Sn₄CoSc (space group #69), neutral missing Sn atom (VSn) (site 1 of 2), 24-atom supercell, elemental reference states by PET-MAD-S 1.6 (machine-learned potential) -> energy of formation 0.82 eV
Cr₂Ti₂C₃ (space group #12) by HSE12s -> computed bandgap 0.00 eV